TiSn (P63/mmc, No. 194) was studied in SOGGA (remark: doubtful: it relaxed to a cell whose proportions differ from the given one's by over 8%), where its atomic volume equals 21.1 Å³ per atom.